DFT results

RbCrBr$_3$ (No. 194) / PBE / calculated density 3.95 g/cm³ / formation energy with respect to competing phases 76 meV atom⁻¹ / E$_{coh}$ 2.90 eV/atom / DOS at E$_F$ 0.97 per eV per atom
MnCrS2 (C2/m) / r2SCAN / calculated density 4.27 g/cm³ / formation energy with respect to competing phases 64 meV atom⁻¹ / E$_{coh}$ 4.11 eV/atom / DOS at E$_F$ 0.23 per eV per atom
CrO$_2$ (No. 122) / r2SCAN / calculated density 2.77 g/cm³ / formation energy with respect to competing phases 251 meV atom⁻¹ / E$_{coh}$ 4.99 eV/atom; vs expt.: CrO2 (P42/mnm): cohesive energy 5.16 eV per atom; CrO2 (rutile, P42/mnm): density 4.83 g/cm³
BaMg$_2$F$_6$ (No. 193) / r2SCAN / calculated density 3.72 g/cm³ / formation energy with respect to competing phases 21 meV atom⁻¹ / E$_{coh}$ 5.13 eV/atom